Relaxed structures from a DFT study of interstitial Ge near the interface of HfO2/SiO2 on Si0.75Ge0.25(001) strained to Si

They can include metastable forms and reference structures, such as a clean host or a free molecule. Learned potentials proposed many of the starting structures, and made any amorphous part.

A periodic cell (Ge23H4Hf33O130Si100), relaxed in r2SCAN:
290
Lattice="10.8885 0 0 0 10.8885 0 1.0626 -0.3853 38.1647" pbc="T T T"
O 2.698 3.018 0.035
O 8.138 8.321 0.09
Si 9.344 9.415 0.179
Si 1.562 1.884 0.334
Si 3.902 9.538 0.285
Si 7.167 7.065 0.403
Si 1.778 7.324 0.427
Si 7.39 1.916 0.464
Si 9.053 3.683 0.468
Ge 2.791 0.246 1.605
Si 8.414 0.203 1.63
Si 5.593 2.885 1.634
Ge 5.453 8.267 1.584
Si 10.917 8.328 1.567
Ge 10.879 2.875 1.735
Ge 8.262 5.51 1.761
Si 2.908 5.88 1.841
Ge 6.907 9.731 2.939
Si 4.238 1.528 3.008
Ge 1.476 4.339 2.988
Si 9.708 6.919 3.034
Si 1.426 9.697 2.988
Si 6.817 4.246 3.136
Si 9.675 1.447 3.171
Si 4.235 7.08 3.252
Si 5.551 0.169 4.404
Ge 2.852 2.892 4.384
Si 8.257 2.871 4.433
Ge 8.286 8.302 4.37
Si 0.162 0.119 4.486
Si 0.143 5.634 4.461
Si 5.559 5.636 4.533
Si 2.815 8.441 4.471
Si 1.506 1.519 5.827
Si 6.912 1.506 5.77
Si 9.652 4.242 5.801
Si 4.182 4.256 5.809
Si 1.494 7 5.783
Si 4.208 9.744 5.849
Si 9.655 9.658 5.782
Si 6.95 6.973 5.86
Ge 8.286 0.141 7.158
Si 2.883 0.221 7.223
Ge 5.539 2.855 7.158
Si 11.015 2.876 7.181
Ge 2.835 5.628 7.19
Si 8.331 5.615 7.197
Si 5.57 8.338 7.203
Ge 10.982 8.284 7.187
Si 9.668 1.5 8.549
Si 4.226 1.527 8.628
Si 1.472 4.242 8.568
Ge 6.928 4.25 8.562
Si 9.65 6.934 8.625
Si 4.245 6.951 8.58
Ge 1.495 9.698 8.562
Si 6.94 9.67 8.585
Si 10.966 0.128 9.935
Si 2.878 2.938 9.932
Si 5.62 0.157 9.958
Ge 8.288 2.824 9.97
Si 5.564 5.594 9.971
Si 11.025 5.577 9.971
Ge 2.886 8.302 9.981
Si 8.289 8.314 9.968
Si 1.492 1.518 11.149
Si 9.641 4.23 11.305
Si 6.924 6.949 11.313
Si 4.311 9.676 11.311
Si 6.938 1.46 11.421
Si 4.244 4.239 11.389
Si 1.494 6.924 11.354
Si 9.628 9.664 11.378
Ge 2.894 0.22 12.521
Ge 10.997 2.772 12.566
Si 2.909 5.647 12.733
Ge 8.273 5.586 12.713
Si 11.028 8.294 12.705
Si 8.271 0.088 12.826
Si 5.595 2.842 12.783
Ge 5.622 8.3 12.779
Ge 1.509 4.171 13.916
Si 1.594 9.698 13.889
Si 4.23 1.425 14.09
Si 9.723 1.416 14.084
Si 9.687 6.948 14.102
Si 6.936 4.198 14.177
Si 4.188 6.998 14.213
Ge 6.981 9.626 14.387
Si 2.589 2.587 15.249
Si 0.496 0.264 15.325
Si 8.662 3.058 15.335
Si 10.861 5.308 15.259
Si 3.206 8.851 15.357
Si 4.991 10.514 15.425
Si 5.792 5.834 15.475
Si 8.2 7.919 15.657
O 1.512 1.469 15.775
O 9.757 4.198 15.826
O 6.998 6.849 15.911
H 0.741 5.92 16.363
O 3.055 3.37 16.593
O 8.128 2.259 16.66
O 11.139 10.315 16.724
H 5.211 0.067 16.833
O 2.405 8.686 16.812
O 5.108 5.44 16.903
O 8.854 8.114 17.158
Si 1.225 9.409 17.679
Si 2.577 3.421 18.136
O 6.431 3.543 18.109
Si 7.835 2.734 18.177
O 1.045 3.999 18.23
O 10.014 5.939 18.188
Si 5.294 4.677 18.305
Si 9.753 7.527 18.383
O 11.174 8.302 18.395
O 2.687 1.937 18.747
O 9.203 3.492 18.66
O 3.8 4.265 18.822
Si 10.483 4.51 18.816
O 1.952 10.295 18.821
O 7.475 1.484 19.115
O 5.949 5.595 19.473
Si 2.078 0.777 19.673
O 8.976 7.74 19.82
O 0.58 1.295 20.053
O 6.697 10.042 20.132
Si 7.558 0.522 20.398
O 10.731 4.728 20.388
O 9.154 0.229 20.588
O 2.953 0.554 21.009
Si 6.412 5.161 20.969
Si 10.412 1.006 21.213
O 7.854 4.495 21.224
Si 9.201 7.961 21.413
Hf 6.032 8.761 21.456
O 5.315 4.115 21.588
O 6.419 6.624 21.695
O 7.101 1.18 21.794
O 3.281 5.706 21.823
O 10.385 8.908 21.762
Hf 9.733 4.426 21.996
O 10.05 2.38 22.072
O 4.192 8.174 22.068
O 7.868 8.55 22.247
O 2.882 3.091 22.32
Si 3.92 4.314 22.347
O 9.331 6.543 22.252
O 1.587 7.65 22.3
O 11.078 0.238 22.478
Si 3.045 7.129 22.535
O 5.416 10.23 22.721
Hf 3.182 0.974 22.924
O 11.325 4.762 23.304
Hf 0.728 9.181 23.282
O 2.619 9.905 23.434
Hf 7.602 6.582 23.516
Hf 6.614 0.79 23.679
O 4.931 1.895 23.733
O 1.631 1.75 23.886
O 3.874 4.541 24.006
O 6.502 4.939 23.984
Hf 10.471 1.482 24.11
O 8.891 4.804 24.111
O 8.445 1.915 24.164
O 3.372 7.142 24.21
O 5.907 7.543 24.239
Hf 1.88 3.765 24.324
Hf 4.474 9.131 24.28
O 11.502 7.762 24.814
Hf 10.467 5.968 24.894
O 10.676 10.534 24.871
O 8.771 7.384 24.961
O 6.281 10.071 25.022
O 3.773 0.247 25.214
Hf 7.537 3.537 25.173
Hf 5.073 5.844 25.159
O 11.039 3.007 25.411
O 1.418 5.411 25.625
O 6.614 1.596 25.692
Hf 4.576 2.118 25.862
O 2.755 2.939 26.048
O 5.622 3.927 26.094
Hf 2.202 7.239 26.164
O 3.765 8.695 26.188
O 6.749 6.176 26.492
O 3.8 5.942 26.684
O 8.664 9.676 26.677
O 9.826 5.904 26.77
Hf 10.582 10.342 26.921
Hf 6.882 10.548 26.887
O 1.508 0.693 26.982
Hf 8.346 7.492 26.954
O 1.327 9.031 27.021
O 8.035 3.669 27.065
Hf 3.07 10.388 27.067
O 9.974 1.368 27.17
Hf 0.991 2.636 27.306
O 4.732 0.814 27.502
O 6.551 8.728 27.707
Hf 6.554 4.825 28.065
O 1.999 6.826 28.233
O 10.009 7.831 28.203
O 7.32 1.034 28.321
O 10.434 3.819 28.349
Hf 8.924 2.403 28.521
O 2.284 3.727 28.471
O 4.946 3.593 28.635
Hf 3.425 5.402 28.681
O 8.06 6.077 28.726
Hf 9.993 5.749 28.92
O 5.276 6.31 29.02
O 2.82 9.639 29.026
O 10.676 10.228 28.997
Hf 0.876 8.4 29.127
Hf 5.644 1.777 29.318
O 0.978 1.781 29.468
Hf 5.843 8.246 29.548
O 7.354 3.361 29.561
O 5.465 10.385 29.798
O 3.772 1.413 30.04
Hf 2.402 2.882 30.336
O 11.126 6.809 30.273
O 9.337 1.762 30.411
O 7.463 8.137 30.528
O 2.936 5.023 30.568
Hf 10.956 0.375 30.693
Hf 3.67 10.267 30.675
O 9.596 4.543 30.891
O 0.964 9.222 31.024
O 4.48 8.377 31.053
O 5.935 2.294 31.348
Hf 7.999 3.073 31.562
O 1.956 0.716 31.722
O 1.117 3.55 31.829
Si 10.638 4.378 32.106
Si 7.779 8.249 32.109
O 3.572 3.253 32.188
O 7.112 4.741 32.261
Hf 11.226 7.736 32.292
O 9.961 -0.111 32.356
O 2.463 7.061 32.436
O 9.231 7.659 32.365
Si 4.868 2.395 32.568
O 7.532 9.772 32.57
Hf 2.585 5.043 32.677
O 7.917 1.512 32.778
O 11.305 5.675 32.794
O 3.187 9.662 32.84
O 4.245 0.92 32.916
O 6.545 7.415 32.872
Si 8.537 0.061 33.084
Si 2.72 0.296 33.113
O 4.768 5.787 33.137
Hf 4.124 7.823 33.1
O 9.792 3.452 33.183
Si 6.423 5.776 33.257
O 5.514 3.033 33.907
O 11.256 8.606 34.08
O 1.89 0.595 34.432
O 8.584 -0.109 34.717
O 2.502 5.138 34.669
O 7.236 5.726 34.676
Si 9.998 3.292 34.847
O 3.512 7.541 34.988
O 11.539 2.746 35.171
O 6.265 1.008 35.25
Si 5.218 2.274 35.323
O 3.564 2.222 35.377
O 8.783 2.378 35.36
O 9.68 4.784 35.38
O 9.336 7.354 35.389
Si 1.973 1.788 35.541
Si 10.802 8.086 35.532
Si 7.879 1.031 35.627
Si 8.56 5.95 35.61
Si 2.512 6.428 35.648
O 1.015 6.971 35.961
O 5.785 3.018 36.612
O 10.788 9.208 36.742
O 1.861 1.215 37.047
O 7.989 5.912 37.133
O 8.004 0.794 37.213
O 2.934 5.971 37.195
H 5.596 9.656 37.201
H 10.629 3.742 37.321
Ge 5.173 5.716 37.894
O 3.632 8.274 38.047
Si 5.21 3.391 38.115

A periodic cell (Ge23H4Hf33O130Si100, charge -2), relaxed in r2SCAN:
290
Lattice="10.8885 0 0 0 10.8885 0 1.0626 -0.3853 38.1647" pbc="T T T"
O 8.224 8.228 0.11
Si 9.429 9.311 0.208
Si 1.563 1.856 0.304
Si 4.031 9.491 0.34
Si 7.13 7.037 0.437
Si 1.988 7.136 0.372
Si 7.456 1.87 0.511
Si 9.08 3.659 0.503
Ge 5.024 5.403 1.002
Si 0.199 8.214 1.523
Si 8.515 0.149 1.634
Ge 2.794 0.191 1.571
Si 5.609 2.799 1.637
Ge 5.565 8.323 1.705
Ge 10.925 2.866 1.75
Ge 8.273 5.488 1.781
Si 2.933 5.782 1.978
Si 4.258 1.462 3.013
Si 9.783 6.874 3.008
Si 1.464 9.653 2.996
Ge 7.007 9.764 3.025
Si 6.84 4.18 3.145
Ge 1.483 4.288 3.1
Si 9.739 1.418 3.189
Si 4.245 7.104 3.317
Si 5.591 0.174 4.447
Ge 2.909 2.832 4.423
Ge 8.373 8.262 4.38
Si 0.213 0.082 4.49
Si 8.341 2.843 4.457
Si 0.151 5.619 4.513
Si 5.596 5.618 4.524
Si 2.853 8.471 4.527
Si 6.967 1.506 5.792
Si 4.237 4.236 5.818
Si 9.697 4.207 5.849
Si 1.534 6.99 5.804
Si 9.709 9.632 5.803
Si 1.55 1.476 5.854
Si 7.002 6.935 5.857
Si 4.265 9.743 5.895
Ge 8.327 0.118 7.165
Ge 5.588 2.846 7.176
Si 11.066 2.849 7.207
Ge 2.878 5.605 7.193
Si 8.371 5.593 7.218
Si 5.626 8.302 7.208
Ge 11.029 8.268 7.215
Si 2.936 0.211 7.259
Si 9.711 1.472 8.564
Si 1.523 4.218 8.588
Ge 6.968 4.238 8.591
Si 4.293 6.922 8.587
Si 9.691 6.912 8.642
Si 6.983 9.646 8.597
Ge 1.546 9.679 8.59
Si 4.277 1.521 8.652
Si 5.664 0.139 9.967
Si 11.006 0.108 9.952
Ge 8.331 2.798 9.981
Si 2.93 2.925 9.956
Si 5.6 5.577 9.991
Si 11.068 5.555 9.98
Ge 2.937 8.272 9.993
Si 8.332 8.294 9.981
Si 1.534 1.501 11.161
Si 9.68 4.209 11.311
Si 6.961 6.935 11.324
Si 4.352 9.658 11.318
Si 6.98 1.438 11.433
Si 4.288 4.222 11.411
Si 1.536 6.901 11.364
Si 9.667 9.646 11.391
Ge 2.935 0.2 12.531
Ge 11.033 2.754 12.573
Si 2.947 5.629 12.747
Ge 8.311 5.568 12.714
Si 11.067 8.273 12.713
Si 8.31 0.068 12.837
Si 5.636 2.82 12.797
Ge 5.658 8.286 12.788
Ge 1.543 4.152 13.925
Si 1.63 9.68 13.9
Si 4.269 1.406 14.106
Si 9.757 1.401 14.093
Si 9.722 6.926 14.109
Si 6.973 4.185 14.181
Si 4.219 6.989 14.222
Ge 7.015 9.612 14.396
Si 0.527 0.247 15.328
Si 2.619 2.565 15.252
Si 8.695 3.049 15.336
Si 10.895 5.288 15.266
Si 3.238 8.838 15.37
Si 5.024 10.494 15.438
Si 5.824 5.823 15.47
Si 8.225 7.901 15.65
O 1.544 1.448 15.793
O 9.796 4.177 15.85
O 7.029 6.827 15.938
H 0.771 5.902 16.373
O 3.069 3.353 16.605
O 8.14 2.256 16.661
O 11.163 10.3 16.734
H 5.246 0.043 16.848
O 2.436 8.674 16.834
O 5.118 5.424 16.893
O 8.882 8.115 17.154
Si 1.247 9.396 17.686
Si 2.583 3.408 18.14
O 6.437 3.539 18.121
Si 7.839 2.727 18.173
O 1.051 3.985 18.246
O 10.021 5.93 18.188
Si 5.295 4.671 18.297
Si 9.769 7.52 18.376
O 11.194 8.286 18.405
O 9.205 3.48 18.672
O 2.693 1.929 18.762
O 3.803 4.26 18.824
Si 10.486 4.5 18.817
O 1.959 10.283 18.84
O 7.468 1.471 19.101
O 5.939 5.598 19.464
Si 2.078 0.77 19.687
O 8.977 7.733 19.807
O 0.577 1.289 20.054
O 6.686 10.033 20.115
Si 7.55 0.51 20.384
O 10.722 4.729 20.391
O 9.148 0.223 20.567
O 2.945 0.555 21.027
Si 6.389 5.163 20.963
Si 10.396 1.006 21.204
O 7.83 4.494 21.22
Si 9.183 7.96 21.4
Hf 6.005 8.761 21.445
O 5.287 4.121 21.579
O 6.395 6.625 21.685
O 7.096 1.168 21.779
O 3.251 5.708 21.816
O 10.363 8.911 21.752
Hf 9.71 4.427 21.991
O 4.157 8.176 22.024
O 10.027 2.382 22.055
O 9.309 6.544 22.241
O 7.849 8.547 22.228
O 2.853 3.097 22.314
Si 3.892 4.317 22.341
O 1.554 7.651 22.29
O 11.046 0.239 22.477
Si 3.017 7.138 22.517
O 5.406 10.222 22.705
Hf 3.162 0.986 22.948
O 11.295 4.771 23.295
Hf 0.7 9.187 23.275
O 2.59 9.903 23.418
Hf 7.576 6.595 23.506
Hf 6.603 0.793 23.669
O 4.934 1.912 23.701
O 1.588 1.761 23.879
O 3.848 4.544 24
O 6.468 4.956 23.964
Hf 10.437 1.486 24.107
O 8.415 1.93 24.144
O 8.858 4.817 24.1
O 3.347 7.155 24.19
O 5.879 7.562 24.212
Hf 1.85 3.771 24.318
Hf 4.441 9.149 24.27
O 11.47 7.771 24.803
Hf 10.435 5.978 24.887
O 8.744 7.404 24.944
O 10.642 10.537 24.864
O 6.231 10.086 25.021
Hf 5.04 5.866 25.141
O 3.727 0.273 25.173
Hf 7.493 3.547 25.153
O 10.996 3.027 25.396
O 1.387 5.426 25.614
O 6.583 1.615 25.675
Hf 4.53 2.139 25.82
O 2.707 2.959 26.05
O 5.586 3.954 26.08
Hf 2.165 7.258 26.16
O 3.725 8.712 26.174
O 6.713 6.204 26.464
O 3.767 5.966 26.665
O 8.61 9.704 26.663
O 9.796 5.929 26.759
Hf 8.305 7.527 26.939
Hf 10.528 10.357 26.918
Hf 6.805 10.568 26.887
O 1.46 0.713 26.971
O 8.001 3.697 27.038
O 1.283 9.053 27.008
Hf 3.029 10.413 27.047
O 9.928 1.39 27.147
Hf 0.943 2.654 27.292
O 4.716 0.822 27.467
O 6.52 8.731 27.695
Hf 6.515 4.852 28.038
O 1.965 6.852 28.219
O 9.97 7.867 28.18
O 7.285 1.061 28.305
O 10.388 3.845 28.333
Hf 8.88 2.427 28.5
O 2.229 3.751 28.453
O 4.89 3.647 28.62
Hf 3.394 5.415 28.664
O 8.018 6.112 28.701
Hf 9.951 5.775 28.905
O 5.239 6.336 29.002
O 2.762 9.673 29.016
O 10.621 10.256 28.99
Hf 0.832 8.427 29.119
Hf 5.591 1.809 29.262
O 0.912 1.802 29.451
O 7.31 3.402 29.521
Hf 5.805 8.266 29.535
O 5.425 10.41 29.762
O 3.717 1.439 29.985
Hf 2.342 2.902 30.311
O 11.085 6.833 30.25
O 9.278 1.796 30.395
O 2.888 5.043 30.539
O 7.428 8.178 30.511
Hf 10.896 0.403 30.692
Hf 3.639 10.297 30.655
O 9.547 4.575 30.87
O 4.436 8.409 31.029
O 0.885 9.254 31.017
O 5.88 2.324 31.285
Hf 7.938 3.118 31.531
O 1.906 0.741 31.691
O 1.056 3.575 31.803
O 3.509 3.261 32.142
Si 10.581 4.407 32.093
Si 7.738 8.3 32.093
O 7.064 4.796 32.204
O 9.192 7.717 32.347
Hf 11.187 7.769 32.299
O 9.9 -0.026 32.374
O 2.416 7.081 32.404
Si 4.812 2.406 32.503
O 7.485 9.826 32.54
Hf 2.532 5.063 32.648
O 4.203 0.922 32.844
O 7.831 1.571 32.755
O 11.256 5.703 32.772
O 6.503 7.466 32.85
O 3.129 9.682 32.815
Si 8.461 0.129 33.082
Si 2.668 0.317 33.084
O 4.737 5.82 33.095
Hf 4.07 7.84 33.097
O 9.732 3.497 33.176
Si 6.392 5.821 33.225
O 5.473 3.06 33.816
O 11.245 8.657 34.064
O 1.838 0.627 34.397
O 2.479 5.126 34.616
O 7.231 5.767 34.619
O 8.448 -0.036 34.711
Si 9.949 3.349 34.849
O 3.468 7.528 34.959
O 11.483 2.774 35.144
O 3.49 2.282 35.287
Si 5.131 2.441 35.282
O 9.32 7.41 35.321
O 6.194 1.195 35.402
O 8.727 2.443 35.358
O 9.648 4.839 35.378
Si 1.919 1.821 35.516
Si 10.8 8.096 35.516
Si 8.529 6.021 35.594
Si 2.491 6.389 35.644
Si 7.826 1.111 35.674
O 11.869 6.935 35.871
O 5.573 3.437 36.443
O 10.829 9.175 36.755
O 1.835 1.225 37.01
O 2.904 5.891 37.136
O 7.937 6.038 37.083
O 8.048 0.808 37.228
H 10.636 3.692 37.336
H 5.729 9.665 37.281
Si 5.222 3.317 38.048
O 3.977 8.005 38.022
O 3.77 2.577 38.092

A periodic cell (Ge23H4Hf33O130Si100, charge -1, net moment 1 μB), relaxed in r2SCAN:
290
Lattice="10.8885 0 0 0 10.8885 0 1.0626 -0.3853 38.1647" pbc="T T T"
O 8.238 8.225 0.143
Si 1.536 2.05 0.193
Si 9.447 9.303 0.228
Si 4.035 9.52 0.286
Si 7.114 7.028 0.424
Si 9.099 3.71 0.524
Si 2.052 7.134 0.508
Si 7.458 1.937 0.565
Ge 5.036 5.035 0.784
Ge 2.856 0.348 1.445
Si 8.524 0.169 1.649
Si 0.221 8.234 1.563
Ge 5.574 8.352 1.665
Ge 0.049 2.899 1.771
Si 5.706 2.949 1.774
Ge 8.298 5.536 1.796
Si 3.09 5.707 2.014
Si 1.547 9.744 2.93
Si 4.292 1.538 2.991
Si 9.807 6.904 3.043
Ge 7.016 9.77 3.006
Ge 1.511 4.318 3.111
Si 9.774 1.427 3.197
Si 6.992 4.217 3.269
Si 4.341 7.121 3.308
Si 5.62 0.204 4.417
Ge 2.925 2.862 4.434
Ge 8.391 8.3 4.392
Si 0.271 0.101 4.485
Si 8.417 2.854 4.523
Si 0.19 5.646 4.532
Si 2.906 8.5 4.477
Si 5.67 5.647 4.571
Si 6.992 1.518 5.801
Si 4.27 4.263 5.824
Si 1.578 7.035 5.79
Si 9.753 9.659 5.8
Si 1.588 1.493 5.869
Si 9.759 4.239 5.894
Si 7.052 6.976 5.899
Si 4.303 9.767 5.879
Ge 8.366 0.137 7.17
Si 0.231 2.862 7.232
Ge 5.619 2.868 7.184
Ge 2.915 5.641 7.189
Si 8.41 5.617 7.244
Si 5.66 8.341 7.22
Ge 11.067 8.291 7.215
Si 2.969 0.218 7.26
Si 9.743 1.495 8.573
Si 1.567 4.251 8.591
Ge 6.998 4.258 8.598
Si 4.326 6.953 8.59
Ge 1.574 9.7 8.596
Si 7.022 9.673 8.605
Si 4.308 1.536 8.653
Si 9.734 6.938 8.653
Si 11.035 0.127 9.957
Si 5.698 0.159 9.968
Ge 8.358 2.818 9.988
Si 2.962 2.946 9.954
Si 5.627 5.6 9.993
Si 11.102 5.574 9.984
Ge 2.964 8.293 9.998
Si 8.366 8.315 9.986
Si 1.561 1.525 11.161
Si 9.709 4.231 11.314
Si 6.992 6.954 11.326
Si 4.384 9.678 11.319
Si 7.006 1.456 11.439
Si 4.316 4.243 11.414
Si 1.564 6.919 11.37
Si 9.697 9.665 11.399
Ge 2.962 0.22 12.525
Ge 11.057 2.771 12.573
Si 2.971 5.644 12.748
Ge 8.338 5.585 12.715
Si 11.091 8.286 12.715
Si 8.333 0.085 12.838
Si 5.66 2.837 12.795
Ge 5.684 8.302 12.785
Ge 1.562 4.171 13.926
Si 1.655 9.698 13.889
Si 4.288 1.426 14.103
Si 9.779 1.418 14.09
Si 9.744 6.944 14.112
Si 6.996 4.203 14.178
Si 4.243 7.006 14.217
Ge 7.034 9.628 14.394
Si 0.546 0.258 15.319
Si 2.634 2.579 15.251
Si 8.713 3.061 15.336
Si 10.912 5.302 15.27
Si 3.258 8.854 15.363
Si 5.043 10.513 15.434
Si 5.841 5.835 15.468
Si 8.242 7.916 15.651
O 1.564 1.456 15.784
O 9.813 4.189 15.847
O 7.045 6.843 15.928
H 0.79 5.914 16.377
O 3.077 3.362 16.606
O 8.15 2.263 16.654
O 11.174 10.302 16.715
H 5.27 0.064 16.843
O 2.447 8.679 16.818
O 5.134 5.43 16.885
O 8.892 8.129 17.154
Si 1.257 9.399 17.672
Si 2.584 3.42 18.14
O 6.433 3.53 18.111
Si 7.84 2.727 18.168
O 1.051 3.994 18.239
O 10.026 5.939 18.182
Si 5.3 4.671 18.289
Si 9.779 7.529 18.375
O 11.206 8.293 18.396
O 9.202 3.49 18.666
O 2.689 1.943 18.767
O 3.806 4.273 18.819
Si 10.485 4.507 18.811
O 1.971 10.293 18.819
O 7.478 1.469 19.096
O 5.949 5.593 19.457
Si 2.075 0.772 19.676
O 8.986 7.74 19.805
O 0.568 1.275 20.046
O 6.676 10.031 20.114
Si 7.543 0.507 20.381
O 10.719 4.73 20.386
O 9.139 0.214 20.578
O 2.939 0.549 21.017
Si 6.384 5.155 20.958
Si 10.393 0.997 21.202
O 7.823 4.486 21.223
Si 9.176 7.957 21.401
Hf 5.995 8.753 21.438
O 5.278 4.113 21.569
O 6.384 6.617 21.683
O 7.081 1.166 21.774
O 3.241 5.701 21.815
O 10.351 8.908 21.771
Hf 9.705 4.421 21.983
O 4.15 8.167 22.04
O 10.026 2.375 22.053
O 9.3 6.538 22.237
O 7.836 8.54 22.223
O 2.843 3.089 22.307
Si 3.885 4.308 22.331
O 1.543 7.64 22.302
O 11.049 0.235 22.476
Si 3.007 7.127 22.523
O 5.397 10.21 22.706
Hf 3.147 0.975 22.934
O 11.29 4.77 23.291
Hf 0.694 9.18 23.285
O 2.585 9.896 23.417
Hf 7.567 6.583 23.5
Hf 6.592 0.78 23.661
O 4.914 1.89 23.697
O 1.585 1.756 23.88
O 3.842 4.53 23.994
O 6.459 4.945 23.96
Hf 10.431 1.477 24.101
O 8.409 1.915 24.14
O 8.852 4.808 24.098
O 3.338 7.141 24.198
O 5.87 7.548 24.215
Hf 1.843 3.767 24.308
Hf 4.431 9.134 24.269
O 11.468 7.767 24.818
Hf 10.431 5.972 24.879
O 8.742 7.395 24.934
O 10.647 10.534 24.874
O 6.225 10.071 25.019
Hf 7.488 3.535 25.141
Hf 5.029 5.853 25.136
O 3.713 0.254 25.189
O 10.988 3.022 25.387
O 1.381 5.415 25.615
O 6.571 1.602 25.666
Hf 4.519 2.124 25.81
O 2.699 2.952 26.044
O 5.582 3.942 26.074
Hf 2.155 7.245 26.174
O 3.714 8.698 26.181
O 6.711 6.197 26.454
O 3.762 5.952 26.675
O 8.615 9.694 26.659
O 9.793 5.925 26.756
Hf 8.308 7.514 26.925
Hf 10.529 10.351 26.929
Hf 6.808 10.549 26.879
O 1.463 0.707 26.996
O 8 3.686 27.027
O 1.277 9.044 27.032
O 9.929 1.386 27.141
Hf 3.024 10.395 27.062
Hf 0.93 2.648 27.27
O 4.709 0.809 27.462
O 6.539 8.707 27.696
Hf 6.507 4.845 28.017
O 1.943 6.829 28.236
O 9.967 7.853 28.192
O 7.283 1.055 28.286
O 10.383 3.839 28.328
Hf 8.878 2.421 28.491
O 2.214 3.725 28.458
O 4.874 3.64 28.597
Hf 3.384 5.394 28.664
O 8.009 6.11 28.696
Hf 9.946 5.77 28.901
O 5.233 6.318 29.009
O 10.597 10.251 29.011
Hf 11.698 8.422 29.144
O 2.74 9.648 29.052
Hf 5.579 1.808 29.21
O 0.859 1.777 29.48
O 7.296 3.403 29.494
Hf 5.855 8.229 29.538
O 5.44 10.364 29.73
O 3.709 1.406 29.963
Hf 2.314 2.85 30.296
O 11.071 6.818 30.279
O 9.233 1.779 30.401
O 7.473 8.172 30.545
O 2.885 5.011 30.55
Hf 10.841 0.386 30.734
Hf 3.681 10.274 30.65
O 9.539 4.566 30.854
O 4.484 8.379 31.04
O 11.682 9.239 31.059
O 5.859 2.297 31.222
Hf 7.907 3.122 31.497
O 1.876 0.696 31.68
O 1.039 3.545 31.798
O 3.469 3.194 32.13
Si 10.568 4.384 32.075
Si 7.747 8.325 32.128
O 7.084 4.814 32.183
Hf 11.19 7.731 32.324
Si 4.782 2.33 32.428
O 2.443 7.029 32.409
O 9.202 7.765 32.449
O 9.852 0.042 32.485
Hf 2.52 5.015 32.621
O 7.459 9.848 32.564
O 4.186 0.838 32.767
O 7.759 1.617 32.757
O 11.259 5.664 32.776
O 3.11 9.613 32.804
O 6.508 7.476 32.871
Si 2.64 0.246 33.057
Si 8.376 0.188 33.134
O 4.777 5.787 33.105
Hf 4.106 7.796 33.064
O 9.706 3.491 33.161
Si 6.432 5.824 33.226
O 5.474 2.991 33.709
O 11.435 8.506 34.141
O 1.796 0.533 34.371
O 2.493 5.084 34.629
O 7.335 5.783 34.589
O 8.164 0.08 34.765
Si 9.952 3.351 34.817
O 3.602 7.461 34.996
O 11.46 2.728 35.089
O 3.415 2.23 35.166
Si 4.985 2.695 35.217
Si 1.867 1.757 35.449
O 8.716 2.514 35.39
O 9.738 4.842 35.377
O 9.486 7.365 35.394
Si 8.616 6.016 35.59
Si 2.639 6.326 35.642
Si 10.973 8.017 35.605
Si 7.73 1.277 35.77
O 6.122 1.66 35.755
O 4.953 4.104 35.977
O 1.2 6.912 36.112
O 10.923 9.143 36.797
O 1.802 1.204 36.964
O 7.978 6.034 37.063
O 3.218 5.696 37.173
H 5.719 9.587 37.176
O 8.051 0.88 37.286
H 10.675 3.708 37.352
Si 4.362 4.291 37.491
O 3.423 2.995 37.822
O 3.978 7.982 38.04
